Within PBEsol on HSE06 geometries, an O vacancy (charge 0; 1.7 Å into the amorphous ZrO2 from the interface; nearest its centre are Al at 1.6 Å, Zr at 2.2 Å and Zr at 2.2 Å) in a stack of amorphous ZrO2 on amorphous Al2O3 (remark: atoms' shifts narrowly missed their lab check; one small model of the interface) is found to have an initial-state shift in the 3d binding energy of one zirconium atom caused by the defect centered 3.6 Å away of -0.32 eV and an initial-state shift in the 1s binding energy of one oxygen atom caused by the defect centered 3.7 Å away of 0.03 eV.
Within PBEsol on r2SCAN geometries, Ti on Zr's site (3.0 Å into the monoclinic ZrO2(010) from the electrode's outer plane; nearest its centre are Ti at 0.0 Å, O at 1.9 Å and O at 1.9 Å) in a stack of monoclinic ZrO₂(010) sandwiched between TiN(001) electrodes with an excess of 5.5 O atoms/nm² (remark: atoms' shifts narrowly missed their lab check; one small model of the interface) is found to have an initial-state shift in the 3d binding energy of one zirconium atom caused by the defect centered 3.1 Å away of 0.01 eV, an initial-state shift in the 3d binding energy of one zirconium atom caused by the defect centered 3.3 Å away of -0.04 eV, an initial-state shift in the 3d binding energy of one zirconium atom caused by the defect centered 3.4 Å away of 0.14 eV, an initial-state shift in the 1s binding energy of one nitrogen atom caused by the defect centered 3.5 Å away of -0.15 eV, an initial-state shift in the 1s binding energy of one oxygen atom caused by the defect centered 3.5 Å away of 0.02 eV and an initial-state shift in the 1s binding energy of one oxygen atom caused by the defect centered 3.6 Å away of 0.03 eV.